Computed values

cubic pyrochlore scandium digermanate / DD-r2SCANH with spin-orbit coupling / theoretical band gap 6.5 eV
CaPd₉Hg₂ (space group I4/mmm) / r2SCAN / formation energy -0.3 eV/atom